Simulation summary

Al3Ta [I4/mmm], D0₂₂, ideal shear in the (110)[1-11] system, relaxed (other stresses zero) by r²SCAN (remark: past the first instability in r2SCAN) → d(Ta–Al) of the most stretched bond at shear strain γ = 21% 3.235 Å, d(Ta–Al) of the most stretched bond at shear strain γ = 24.5% 3.316 Å